compound & case & functional & remark & result \\
\hline
a free-standing (111) film of 6 cation layers cut from polar orthorhombic (Pca21) HfO2 & polar axis c, 1×2 cell, with 2 × (OH⁻ added on the positive face and H⁺ added on the negative face), doped with 2 La for Hf and 1 O vacancy per 90 Å² cell, dopants in the outermost cation layer at the polarization's positive face & r2SCAN on r2SCAN+rVV10 geometries & not checked against measurements; sensitive to the arrangement of H & change in vacuum-level offset upon doping (positive-polarization face minus negative-polarization face) -0.26 eV \\
freestanding ZnO thin film with (0001) orientation and 7 cation layers derived from the wurtzite structure (P63mc) & 2×2 cell, 2 OH⁻ on the positive face and 2 H⁺ on the negative face, 1 Mg substituting Zn per 36 Å² cell, dopants in the outermost cation layer of the positive face & PBEsol on r2SCAN+rVV10 geometries & not checked against measurements; sensitive to the arrangement of H & change in vacuum-level offset upon doping (positive-polarization face minus negative-polarization face) -0.13 eV \\
a free-standing (001) film of 6 cation layers cut from monoclinic (P21/c) Hf0.5Zr0.5O2 & Hf and Zr in alternate planes, 2×1 cell, bare, doped with 1 La for Hf and 1 F for O per 53 Å² cell, dopants in the middle layers & LDA on r2SCAN+rVV10 geometries & not checked against measurements; its sign can depend on which middle layer the dopants took & change with doping in E$_{vac}$(high) − E$_{vac}$(low), with high and low denoting the faces as ranked before doping -0.05 eV \\
freestanding ZnO thin film with (0001) orientation and 7 cation layers derived from the wurtzite structure (P63mc) & 2×2 cell, with 2 × (OH⁻ added on the positive face and H⁺ added on the negative face), doped with 1 Ga for Zn and 1 N for O per 36 Å² cell, dopants in the outermost cation layer at the polarization's positive face & PBEsol on r2SCAN+rVV10 geometries & not checked against measurements; sensitive to the arrangement of H & change in vacuum-level offset upon doping (positive-polarization face minus negative-polarization face) 0.98 eV \\
slab model of the monoclinic Hf$_{0.5}$Zr$_{0.5}$O$_{2}$ (001) surface (P21/c, free-standing, 6 cation layers) & Hf and Zr in alternate planes, 2×1 cell, bare, doped with 2 Nd for Hf and 1 O vacancy per 53 Å² cell, dopants in the middle layers & r2SCAN on r2SCAN+rVV10 geometries & not checked against measurements; its sign can depend on which middle layer the dopants took & change with doping in E$_{vac}$(high) − E$_{vac}$(low), with high and low denoting the faces as ranked before doping -0.28 eV \\
a free-standing (101) film of 6 cation layers cut from tetragonal (P42/nmc) ZrO2 & indexed on a 3.6 × 3.6 × 5.2 Å cell, with 2 H2O taken up on each face, doped with 1 Ge for Zr per 45 Å² cell, dopants in the outermost cation layer & PBEsol on r2SCAN+rVV10 geometries & not checked against measurements; sensitive to the arrangement of H & change in E$_{vac}$(dopant side) − E$_{vac}$(far side) due to doping 0.32 eV \\
t-HfO$_{2}$ (101) slab in vacuum (P42/nmc, 6 cation layers) & indexed on a 3.6 × 3.6 × 5.2 Å cell, with 2 H2O taken up on each face, doped with 2 N for O and 1 O vacancy per 45 Å² cell, dopants in the outermost cation layer at the face with the lower vacuum level before doping & r2SCAN+rVV10 & not checked against measurements; the doped film is only metastable; sensitive to the arrangement of H & change with doping in E$_{vac}$(high) − E$_{vac}$(low), with high and low denoting the faces as ranked before doping 0.35 eV \\
freestanding (001)-oriented ZrO$_{2}$ thin film 6 cation layers thick, cut from the ferroelectric orthorhombic Pca2_1 phase & polarization along c, 1×2 cell, OH⁻-capped positive face and H⁺-capped negative face with 2 of each per cell, 1 Al replacing Zr and 1 F replacing O per 53 Å² cell, dopants in the outermost cation layer of the OH⁻-capped face & r2SCAN+rVV10 & not checked against measurements; sensitive to the arrangement of H & change in vacuum-level offset upon doping (positive-polarization face minus negative-polarization face) -0.09 eV \\
freestanding (001)-oriented ZrO$_{2}$ thin film 6 cation layers thick, cut from the ferroelectric orthorhombic Pca2_1 phase & polar along c, 1×2 in-plane supercell, 2 ion pairs adsorbed (OH⁻ on the positive side, H⁺ on the negative side), 1 substitutional zinc on zirconium sites and 1 oxygen vacancy per 53 Å² supercell, dopants in the cation plane nearest the negative polar surface & r2SCAN on r2SCAN+rVV10 geometries & not checked against measurements; sensitive to the arrangement of H & change in vacuum-level offset upon doping (positive-polarization face minus negative-polarization face) -0.91 eV \\
freestanding (001)-oriented ZrO$_{2}$ thin film 6 cation layers thick, cut from the ferroelectric orthorhombic Pca2_1 phase & polar axis c, 1×2 cell, with 2 × (OH⁻ added on the positive face and H⁺ added on the negative face), doped with 1 N for O and 1 F for O per 53 Å² cell, dopants in the outermost cation layer at the polarization's negative face & LDA on r2SCAN+rVV10 geometries & not checked against measurements; sensitive to the arrangement of H & change in vacuum-level offset upon doping (positive-polarization face minus negative-polarization face) -0.75 eV \\
freestanding GaN thin film with (0001) orientation and 7 cation layers derived from the wurtzite structure (P63mc) & 2×2 cell, 3 OH⁻ on the positive face and 3 H⁺ on the negative face, 1 Al substituting Ga per 35 Å² cell, dopants in the outermost cation layer of the negative face & r2SCAN+rVV10 & not checked against measurements; sensitive to the arrangement of H & change in vacuum-level offset upon doping (positive-polarization face minus negative-polarization face) 0.10 eV \\
a free-standing (001) film of 6 cation layers cut from polar orthorhombic (Pca21) Hf0.5Zr0.5O2 & polar axis c, Hf and Zr in alternate planes, 1×2 cell, with 2 × (OH⁻ added on the positive face and H⁺ added on the negative face), doped with 1 Ta for Hf and 1 N for O per 53 Å² cell, dopants in the outermost cation layer at the polarization's positive face & r2SCAN+rVV10 & not checked against measurements; includes a lasting rearrangement of the host; sensitive to the arrangement of H & change in vacuum-level offset upon doping (positive-polarization face minus negative-polarization face) -0.44 eV \\